- Zn solute occupying a host-atom site in the Σ5 (210)/[001] symmetric tilt GB of fcc Cu, 0.14 nm² of boundary per Zn atom, tensile test along the boundary normal at T = 0 K, in-plane lattice constants held fixed, 30-site bicrystal, shortest in-plane dimension 3.6 Å, boundary separation 12 Å: r2SCAN (remark: not checked against measurements; too small to tell from the scatter between runs) theoretical tensile strength change compared with the solute-free boundary -4.0 %